{"compound": "orthorhombic Cd5Pt", "space_group": "No. 65", "method": "SevenNet-l3i5 (machine-learned potential)", "remark": "without LO-TO splitting", "ω_max(Γ) [cm⁻¹]": 138}
{"compound": "tetragonal CuCo4Zr5", "space_group": "No. 123", "method": "PET-OMat-S (machine-learned potential)", "remark": "without LO-TO splitting", "ω_max(Γ) [cm⁻¹]": 215}